Computed values

W2GeSi3 [I41md, #109] by r2SCAN+rVV10 (remark: doubtful: it includes the strain energy of another functional's geometry) -> formation energy -0.2 eV per atom
beta-Zr2N2S, +1.5% uniaxial strain along [1-100] by r²SCAN -> wavenumber of the lowest-lying optical phonon at the Brillouin zone centre (negative if imaginary) 67.43 cm-1, average high-frequency dielectric constant 8.571, static refractive index n(0) averaged over directions 2.928